First-principles data

PET-OMat-S (machine-learned potential) run on monoclinic BiLa3NP (P21/m, No. 11) finished: Voigt–Reuss–Hill shear modulus = 24.12 GPa, Young's modulus E in the Hill approximation = 60.87 GPa, Poisson's ratio (Voigt–Reuss–Hill average) = 0.262, aggregate compressional wave velocity VP = 3.553 km/s, polycrystalline transverse sound velocity = 2.019 km/s, ΘD (elastic) = 211.9 K
HSE06 hybrid DFT run on trigonal Al3RuSn2Y3 (P31m, No. 157) finished: average DOS within approximately ±0.4 eV of the Fermi level = 0.220 states/eV per atom
rVV10 run on WMoSSe3 (P21/m), sheet, 2 layers finished: harmonic mean of the directional hole effective masses = 1.044 m₀
vdW-DF-cx run on orthorhombic N3Ti5V (Cmmm, No. 65), S_N center (site 4 of 4), 1 of 12 replaced finished: average DOS within approximately ±0.4 eV of the Fermi level = 0.596 states/eV per atom
SOGGA run on Rh3Ga (Pmmn) (remark: doubtful: it includes the strain energy of another functional's geometry) finished: enthalpy of formation = -0.30 eV/atom
HSE06 hybrid DFT run on (110) tetragonal CaNRh surface (P4/mmm, No. 123), 5.0 Å thick layer finished: computed bandgap = 0.00 eV
BLYP run on orthorhombic InN4Sc2Y (Imma, No. 74), Hg_In center, 1 of 4 replaced finished: total spin moment ms of the cell = 1 μB, largest local spin magnetic moment μ_spin = 0.142 μB
r2SCAN meta-GGA run on Fe3Co3Pt2Ni2 (P4mm), (110) surface, 5.9 Å film finished: average DOS within approximately ±0.2 eV of the Fermi level = 0.667 states/eV per atom, spin polarization near EF = -65.96 %, largest local spin magnetic moment μ_spin = 3.229 μB
r2SCAN meta-GGA run on C15 TiCo2 (Fd-3m) (remark: doubtful) finished: average DOS within approximately ±0.4 eV of the Fermi level = 1.092 states/eV per atom, spin polarization near EF = -30.78 %, largest local spin magnetic moment μ_spin = 1.481 μB
r2SCAN meta-GGA run on triclinic Ca5Ir2O12Sr (P1, No. 1) finished: magnetic moment per atom = 0.30 Bohr magnetons per atom
HSE06 hybrid DFT run on (100) tetragonal Ga2In2Mg surface (P4/mbm, No. 127), 3.6 Å thick layer (remark: doubtful) finished: vacuum work function = 3.67 eV
MACE-MPA-0 (machine-learned potential) run on rhombohedral BiLaO6PbSn (R3, No. 146) finished: Voigt–Reuss–Hill shear modulus = 24.31 GPa, Young's modulus E in the Hill approximation = 66.70 GPa, elastic constant C11 = 152.2 GPa, elastic constant C12 = 107.2 GPa, elastic constant C13 = 66.43 GPa, elastic constant C33 = 79.58 GPa
r2SCAN meta-GGA run on tetragonal AlPt5 (P4/mmm, No. 123) finished: average DOS within approximately ±0.4 eV of the Fermi level = 0.935 states/eV per atom
r2SCAN meta-GGA run on MgZr2In (I4/mmm), neutral H interstitial, 32-atom cell finished: average DOS within approximately ±0.4 eV of the Fermi level = 0.794 states/eV per atom
r2SCAN meta-GGA run on TiVMoCo (P4mm), (110) surface, 8.5 Å film finished: vacuum work function = 4.43 eV
r2SCAN meta-GGA run on Ba2HfOS3 (Immm) finished: enthalpy of formation = -2.61 eV/atom